First-principles data

HISS predicts that a P-for-Ga substitution in corundum-type Ga2O3 (1 in 16) has a calculated gap between filled and empty levels of 3.019 eV.

GFN1-xTB (tight binding) gives TaNb2MoS8 [Pmm2] a density of states within about 0.4 eV of the Fermi level of 0.684 states/eV per atom.

GGA-PBEsol gives a (001) slab of KFeCl4 (potassium iron chloride) [P2_1/c, no. 14] (9.7 Å film) a largest spin moment on one atom of 3.694 μB.

r²SCAN gives a Pb-for-Si substitution in Mg2LaSi2 (magnesium lanthanum silicide) [P4/mmm, no. 123] (1 in 16) a lattice constant a of 4.337 Å, a lattice constant c of 5.877 Å, a mean distance from the doped site to its nearest neighbour of 2.568 Å and a change in volume per atom of 1.792 %.

HSEsol predicts that WO2 [Pbcn] has a calculated band gap of 0.00 eV.

GGA-PBEsol gives Ba3CoTa2O9 [P-3m1] a density of states within about 0.4 eV of the Fermi level of 0.231 states/eV per atom, a spin polarisation near the Fermi level of -99.14 % and a largest spin moment on one atom of 2.576 μB.

r²SCAN gives a neutral Y vacancy in YSc2N (yttrium scandium nitride) [R-3m, no. 166] (36-atom cell, from the pure elements) (remark: doubtful: it includes the strain energy of another functional's geometry) a formation energy of 0.18 eV.

HSE03 gives a (100) slab of Nb5Sn intermetallic [Cmmm, no. 65] (4.6 Å film) a density of states within about 0.2 eV of the Fermi level of 0.664 states/eV per atom.

HSE gives cristobalite-type GeO2 [P4_12_12, no. 92] a lattice constant a of 5.093 Å, a lattice constant c of 7.224 Å, a density of 3.708 g/cm³, a mean distance to the nearest neighbour of 1.738 Å and a shortest distance between two atoms of 1.738 Å. In the lab, GeO2 (P41212) shows a = 4.99, c = 7.06 Å (α-cristobalite type). In the lab, GeO2 (phase not stated) shows a density of 4.25 g/cm³.

LDA predicts that a (110) slab of CrGeO4 [I4_1md, no. 109] (8.8 Å film) (remark: doubtful: it includes the strain energy of another functional's geometry) has a surface energy of 1.51 J/m².

mBEEF predicts that a Pb-for-Al substitution in a sheet of AlCl3 (aluminum chloride) (1 in 8) (remark: doubtful: it includes the strain energy of another functional's geometry) has a substitution energy of 3.84 eV.

rVV10 gives PoHgSe2 [C2/m, no. 12] a volume of 29.8 Å³ per atom.

TM gives Pb substituting for Y in delafossite YCuO2 [R-3m] (1 in 7) a calculated widest gap near the Fermi level of 2.466 eV and a calculated gap between filled and empty levels of 0.089 eV. Measurements on undoped YCuO2 (phase not stated) find an optical gap of 3.5 eV.

MS0 gives a 2D form of SnVS2Se2 [P2/m, no. 10] (1 layer) a work function of 5.69 eV.

optB88-vdW gives a Sn-for-Si substitution in beta-ZrSi [Cmcm, no. 63] (1 in 12) a density of states within about 0.4 eV of the Fermi level of 0.367 states/eV per atom.

r²SCAN predicts that a (0001) slab of WNi3 intermetallic [P6_3/mmc, no. 194] (6.3 Å film) has a density of states within about 0.2 eV of the Fermi level of 0.638 states/eV per atom.

MACE-MPA-0 (machine-learned potential) predicts that BaGaAl intermetallic [P4/nmm, no. 129] has a volume of 28.6 Å³ per atom.

OFR2 predicts that a neutral Ga-on-La antisite in La4AgGa [P4/mcc] (24-atom cell) has a density of states within about 0.4 eV of the Fermi level of 1.227 states/eV per atom.

HSE gives a (100) slab of Ba2CuO3 (barium copper oxide) [Immm, no. 71] (5.6 Å film) (remark: doubtful) a work function of 2.89 eV.

PBEsol+SOC predicts that a (100) slab of ScFeSi (scandium iron silicide) [I4/mmm, no. 139] (3.8 Å film) has a surface energy of 2.24 J/m².

GGA-PBEsol gives a neutral vanadium vacancy in SrHfV2O8 (strontium hafnium vanadium oxide) [P-1, no. 2] (36-atom cell) a net spin moment of the cell of 1 μB and a largest spin moment on one atom of 0.300 μB.

rVV10 predicts that SnPb3Se4 (tin lead selenide) [C2/m, no. 12] has a bulk modulus of 27 GPa.

r²SCAN predicts that a (110) slab of ZrRhZnIn intermetallic [F-43m, no. 216] (6.9 Å film) has a surface energy of 1.40 J/m².

GGA-PBEsol predicts that PbSe2 [Pa-3] has a formation energy of -0.28 eV per atom.